First-principles data

orthorhombic PdNiGe$_2$ (Pmc2$_1$)
functional: PBEsol
E$_f$: -0.43 eV atom⁻¹

WS2, sheet, two layers, turned 180°, S over S
functional: PBE+D3(BJ)
ionization potential (IP): 5.47 eV